Computed values

Nb2SrO6 (P-31m, no. 162), under biaxial strain of -2.4% in the (0001) plane by DFT-PBEsol -> ⟨σ_∥⟩ (tension positive) -7.499 GPa
ordered Ba0.75Sr0.25CuO2 (Cm, no. 8), under biaxial strain of +3% in the (010) plane by optPBE-vdW -> ⟨σ_∥⟩ (tension positive) 4.286 GPa
GaNiPtRh (F-43m, no. 216), +2.25% (110) biaxial strain, out-of-plane dimension fixed by DFT-r2SCAN -> ⟨σ_∥⟩ (tension positive) 8.626 GPa
ordered In0.8Ga0.2As0.2Sb0.8 (Imm2, no. 44), +1.6% (001) biaxial strain, out-of-plane dimension fixed by DFT-PBEsol -> ⟨σ_∥⟩ (tension positive) 1.512 GPa
Pd5ZnBi (P4/mmm), +3% biaxial strain in the (001) plane by DFT-PBEsol -> ⟨σ_∥⟩ (tension positive) 2.461 GPa
MgBa2S2Br2 (I4/mmm, no. 139), under biaxial strain of +3.6% in the (001) plane by r²SCAN+D4 -> ⟨σ_∥⟩ (tension positive) 2.771 GPa
MgTeMoO6 (P21212, no. 18), under biaxial strain of +3% in the (001) plane by r²SCAN+rVV10 -> ⟨σ_∥⟩ (tension positive) 6.201 GPa
half-Heusler CuMgSb, under biaxial strain of +1.5% in the (001) plane by PBEsol+D3(BJ) (remark: doubtful) -> ⟨σ_∥⟩ (tension positive) 1.944 GPa
Rh4Co4W (Cm, no. 8), +2% (100) biaxial strain, out-of-plane dimension fixed by SevenNet-0 (machine-learned potential) -> ⟨σ_∥⟩ (tension positive) 8.829 GPa
Sc2ZnSb4 (P-4m2), -0.8% biaxial strain in the (001) plane by vdW-DF2 -> ⟨σ_∥⟩ (tension positive) -0.730 GPa
orthorhombic-I ZrO2 (Pbca), -1.6% biaxial strain in the (001) plane by DFT-r2SCAN -> ⟨σ_∥⟩ (tension positive) -6.199 GPa
HgGeSe (Pmn21, no. 31), under biaxial strain of +2.4% in the (001) plane by DFT (LDA) -> ⟨σ_∥⟩ (tension positive) 1.990 GPa